Simulation summary

Q: What does r²SCAN+U+rVV10 give for Cs2MoBrCl6 in P-1?
A: The electron m* at 4° relative to [011] is 1.5 m₀, the m_e* at 22° from the (100) plane normal is 8.3 m₀ and the electron m* at 3° relative to [1−11] is 13 m₀.

Task: estimate the r²SCAN result for GdLu7O12 in I212121.
Answer: electron effective mass along a 0.48 m₀, electron effective mass along the c axis 0.49 m₀ and electron effective mass along [010] 0.50 m₀

Q: What does r²SCAN+rVV10 give for NdHoGeCl2 in P3m1?
A: The in-plane electron effective mass m*_ab is 0.22 m₀ and the electron effective mass along the c axis is 0.88 m₀.

Q: What does r²SCAN give for CuIrTaO6 in P4_2nm?
A: The in-plane electron effective mass m*_ab is 2.1 m₀ and the electron effective mass along the c axis is 3.0 m₀.